{"formula": "potassium sodium nickel nitride KNa2Ni2N2", "sg": "Cmmm", "xc": "r²SCAN+rVV10, for its lowest face", "surface energy [J/m²]": 0.44, "work function [eV]": 1.98}
{"formula": "AsLiO5Th3", "sg": "P4/nmm", "xc": "r²SCAN, for its lowest face", "surface energy [J/m²]": 0.99, "ionisation energy of the face [eV]": 2.09}